Calculated properties

- HfO2 (Pca21), Ti on Hf's site next to interstitial O, charge -1, spin 1/2, about C1 symmetry, nucleus: O with 3 Hf at 2.06 to 2.15 Å, 2.44 Å from the atom with the most spin: r2SCAN on HSE06 geometries (remark: this charge is never the stable one; the electron may be partly the host's own; in a test radical the isotropic part was over 25% off the all-electron value) isotropic ¹⁷O hyperfine constant A_iso -9.51 MHz, A_dip(¹⁷O) (A∥ = A_iso + 2A_dip) -7.63 MHz
- monoclinic ZrO2 (P21/c), F on O's site next to Y on Zr's site, charge +1, spin 1/2, on the O site with 3 Zr at a mean 2.09 Å, about C1 symmetry, nucleus: O with 3 Zr at 2.05 to 2.18 Å, 2.82 Å from the atom with the most spin: HSE06 isotropic ¹⁷O hyperfine constant A_iso -7.40 MHz, A_dip(¹⁷O) (A∥ = A_iso + 2A_dip) -7.53 MHz, ¹⁷O quadrupole coupling constant -1.15 MHz, nuclear quadrupole coupling asymmetry η 0.78, Voronoi spin population of the atom 0.043 electrons, net s-electron spin within the atom's projector augmented-wave sphere 0.001 electrons
- α-quartz SiO2 (P3221), As on Si's site next to Hf on Si's site, charge 0, spin 1/2, about C1 symmetry, nucleus: O with 1 Si at 1.63 Å, 1 As at 1.86 Å and 1 Hf at 2.84 Å, 1.86 Å from the atom with the most spin: DD-PBE0 on HSE06 geometries (remark: this charge is never the stable one) isotropic ¹⁷O hyperfine constant A_iso -137 MHz, A_dip(¹⁷O) (A∥ = A_iso + 2A_dip) -39.5 MHz, ¹⁷O quadrupole coupling constant -5.96 MHz, Voronoi spin population of the atom 0.228 electrons
- α-Al2O3 (R-3c), Ge on Al's site next to Ge on Al's site, charge +1, spin 1/2, about C3 symmetry, nucleus: O with 4 Al at 1.85 to 1.97 Å, 4.19 Å from the atom with the most spin, mean of 3 alike: r2SCAN on HSE06 geometries (remark: this charge is never the stable one; in a test radical the isotropic part was over 25% off the all-electron value) isotropic ¹⁷O hyperfine constant A_iso -4.43 MHz, A_dip(¹⁷O) (A∥ = A_iso + 2A_dip) -0.62 MHz
- Hf1 O4 Zr1 (Pc, No. 7), (Ga_Hf–W_Hf) defect complex, polar orthorhombic phase, Hf and Zr in alternate (001) planes, charge -1, spin 1, about C1 symmetry, nucleus: O with 1 W at 2.05 Å, 1 Hf at 2.11 Å and 1 Zr at 2.15 Å, 2.05 Å from the atom with the most spin: r2SCAN on HSE06 geometries (remark: in a test radical the isotropic part was over 25% off the all-electron value) isotropic ¹⁷O hyperfine constant A_iso -1.83 MHz, A_dip(¹⁷O) (A∥ = A_iso + 2A_dip) 1.98 MHz
- monoclinic Ga2O3, (Si_Ga–Zn_Ga) defect complex, charge +1, spin 1/2, on the Ga site with 4 O at a mean 1.84 Å and the Ga site with 4 O at a mean 1.84 Å, about C1 symmetry, nucleus: O with 2 Ga at 1.91 to 2.03 Å and 1 Zn at 2.02 Å, with the most spin: r2SCAN on HSE06 geometries (remark: in a test radical the isotropic part was over 25% off the all-electron value) isotropic ¹⁷O hyperfine constant A_iso -96.4 MHz, A_dip(¹⁷O) (A∥ = A_iso + 2A_dip) -98.6 MHz